DFT results

[r2SCAN on HSE06 geometries] GaN, point defect W(Ga), charge +2, spin 1/2, about Cs symmetry, nucleus: N with 1 W at 1.94 Å and 3 Ga at 2.03 Å, 1.94 Å from the atom with the most spin: e²Qq/h (¹⁴N) = 0.71 MHz, atomic spin population (Voronoi partitioning) = 0.052 electrons
[r2SCAN on HSE06 geometries] AlN, (O(N) + Si(Al)) complex, charge -1, spin 1/2, about Cs symmetry, nucleus: N with 4 Al at 1.88 to 1.90 Å, 3.62 Å from the atom with the most spin, mean of 2 alike: e²Qq/h (¹⁴N) = -0.21 MHz, atomic spin population (Voronoi partitioning) = 0.035 electrons